Calculated properties

titanium(IV) oxide(B), +1.6% biaxial strain in the (001) plane by PBEsol (remark: doubtful) → mean electron mass 2.40 m_e; vs observed: unstrained TiO2 (anatase, I41/amd): electron mass 1 m_e (smallest effective mass, slightly oxygen-deficient)
Zr3Se5S, two-dimensional crystal by PBEsol → mean electron mass 0.38 m_e
cubic tungstia, +0.5% biaxial strain in the (001) plane by PBE (remark: doubtful) → mean electron mass 0.24 m_e; vs observed: unstrained WO3 (P21/c): electron mass 0.9 m_e (298 K, approximate value)
tetragonal NiLiTlF4 (space group I4mm, #107) by PBEsol (remark: doubtful) → mean electron mass 1.49 m_e